Computed values

ordered TiMo0.5W0.5Ge2Si2 (C222)
functional: LAK
DOS near EF (about ±0.4 eV): 0.316 states/eV per atom